First-principles data

Calculations on Hf substituting for Zr in CrZrCN (R3m) (25% Hf) with SCAN (remark: not the ground state) yield a DOS within ~0.4 eV of EF of 0.226 states/eV per atom, a DOS spin polarization near EF of 52.64 %, a total spin moment per cell of 11.06 μB and a highest spin magnetic moment among all atomic sites of 2.749 μB. With SOGGA, we obtain for Sn3Ge2 (F222) a DOS within ~0.4 eV of EF of 0.100 states/eV per atom. With OFR2, we obtain for tetragonal Al2 Lu1 Ru4 Sc5 (I4/mmm) a DOS within ~0.4 eV of EF of 0.495 states/eV per atom. With vdW-DF3-opt2, we obtain for a Te-for-Se substitution in rhombohedral Bi2 Pt1 Se1 (R3̄m) (1 out of 7) a DOS within ~0.4 eV of EF of 0.486 states/eV per atom. Calculations on neutral As on the Si site in monoclinic As2 Nb5 Si1 (C2/c) (32 atoms/cell) with SOGGA yield a DOS within ~0.4 eV of EF of 0.559 states/eV per atom. With GGA-PBEsol, we obtain for an In-for-Pd substitution in tetragonal Pd1 Ta1 (P4/nmm) (1 out of 16) a DOS within ~0.4 eV of EF of 0.692 states/eV per atom. With GGA-PBEsol, we obtain for Pd substituting for Cu (site 2 of 5) in SrZrCu10 (Pmmm) (1 in 20) a DOS within ~0.4 eV of EF of 0.536 states/eV per atom. Calculations on Zr substituting for Ca (next to 4 Au and 3 Pt) in Ca2PtAu (Amm2) (1 in 12) with r2SCAN+SOC yield a DOS within ~0.4 eV of EF of 0.457 states/eV per atom. Calculations on orthorhombic Al1 Cu1 In1 (Ima2) with WC yield a DOS within ~0.4 eV of EF of 0.346 states/eV per atom. Calculations on a Hg-for-Ag substitution (next to 10 Ag and 2 Al) in monoclinic Ag2 Al1 (P2/m) (1 out of 16) with r2SCAN meta-GGA yield a DOS within ~0.4 eV of EF of 0.241 states/eV per atom. Calculations on a neutral Zn vacancy (site 1 of 3) in monoclinic Ca1 Sr2 Zn9 (C2/m) (36 atoms/cell) with AM05 yield a DOS within ~0.4 eV of EF of 0.476 states/eV per atom. With r2SCAN meta-GGA, we obtain for hexagonal Al1 Cu2 Hf1 (P6₃/mmc) a DOS within ~0.4 eV of EF of 0.331 states/eV per atom. Calculations on an Al-for-Co substitution in trigonal Co2 Ge2 Sc1 Zn1 (P3̄m1) (1 out of 12) with HSE06 hybrid DFT yield a DOS within ~0.4 eV of EF of 0.435 states/eV per atom. Calculations on a neutral Pt vacancy in tetragonal Ga4 La2 Pt1 Zn3 (P4̄m2) (40 atoms/cell) with GGA-PBEsol yield a DOS within ~0.4 eV of EF of 0.450 states/eV per atom. With HSE06 hybrid DFT, we obtain for Ni substituting for Cu in SrCuGe (P4/nmm) (1 in 8) a DOS within ~0.4 eV of EF of 0.435 states/eV per atom. With GGA-PBEsol, we obtain for a Ge-for-As substitution in trigonal As1 Ga2 In2 N3 (P3m1) (1 out of 4) a DOS within ~0.4 eV of EF of 0.101 states/eV per atom. Calculations on neutral Ga on the Ni site (13-fold site) in rhombohedral Al2 Ga1 Ni4 Y1 (R3̄m) (32 atoms/cell) with GGA-PBEsol (remark: doubtful: the average over energy may be far from the value at the Fermi level itself, and can even change the other way) yield a DOS within ~0.4 eV of EF of 0.500 states/eV per atom. With optB88-vdW, we obtain for a Na-for-Ta substitution in Ta₂GaC MAX phase (1 out of 16) a DOS within ~0.4 eV of EF of 0.340 states/eV per atom. With r2SCAN meta-GGA, we obtain for hexagonal Pd1 Sb1 Sr1 (P6₃/mmc) a DOS within ~0.4 eV of EF of 0.568 states/eV per atom. Calculations on orthorhombic Mg1 N5 Ti4 (Immm) with GGA-PBEsol yield a DOS within ~0.4 eV of EF of 0.307 states/eV per atom. With vdW-DF-C09, we obtain for cubic Au1 Cr2 Se4 (Fd3̄m) a DOS within ~0.4 eV of EF of 0.369 states/eV per atom, a DOS spin polarization near EF of 58.73 % and a highest spin magnetic moment among all atomic sites of 2.771 μB. Calculations on rhombohedral La3 Pt2 (R3̄) with GGA-PBEsol yield a DOS within ~0.4 eV of EF of 0.957 states/eV per atom. With r2SCAN meta-GGA, we obtain for a Pb-for-Ag substitution in monoclinic Ag2 Al7 La2 Sr1 (C2/m) (1 out of 6) a DOS within ~0.4 eV of EF of 0.349 states/eV per atom. With DFT-LDA, we obtain for hexagonal Ga1 Mg1 Pd1 (P6̄2m) a DOS within ~0.4 eV of EF of 0.362 states/eV per atom. Calculations on a neutral Sb vacancy in monoclinic Ba1 Bi1 Sb1 Zn1 (C2/m) (32 atoms/cell) with r2SCAN+D3(BJ) yield a DOS within ~0.4 eV of EF of 0.238 states/eV per atom. With r2SCAN meta-GGA, we obtain for a neutral Hf vacancy in tetragonal Hf1 Pd1 Zr2 (P4/mmm) (32 atoms/cell) a DOS within ~0.4 eV of EF of 0.942 states/eV per atom. Calculations on tetragonal In1 O1 Sc2 Ti1 (P4/mmm) with GGA-PBEsol yield a DOS within ~0.4 eV of EF of 0.791 states/eV per atom, a DOS spin polarization near EF of 1.38 % and a highest spin magnetic moment among all atomic sites of 0.105 μB. Calculations on tetragonal Ba1 Ge2 Rh2 (I4/mmm) with rev-vdW-DF2 yield a DOS within ~0.4 eV of EF of 0.375 states/eV per atom. With MS-B86bl, we obtain for a neutral S vacancy (next to 1 Fe and 3 Ni) in tetragonal Co1 Fe1 Ni4 S8 (I4̄m2) (28 atoms/cell) (remark: doubtful) a DOS within ~0.4 eV of EF of 0.463 states/eV per atom, a DOS spin polarization near EF of -41.25 %, a total spin moment per cell of 5.029 μB and a highest spin magnetic moment among all atomic sites of 2.974 μB. With GGA-PBEsol, we obtain for a neutral Pt vacancy in tetragonal Ga6 Pt1 Sr1 (P4/mmm) (32 atoms/cell) a DOS within ~0.4 eV of EF of 0.302 states/eV per atom. With optB88-vdW, we obtain for rhombohedral Ba1 Mo6 Te8 (R3̄) (remark: doubtful: the average over energy may be far from the value at the Fermi level itself, and can even change the other way) a DOS within ~0.4 eV of EF of 0.340 states/eV per atom. With HSE06 hybrid DFT, we obtain for orthorhombic Bi2 Ni1 O6 (Pnnm) a DOS within ~0.4 eV of EF of 0.189 states/eV per atom.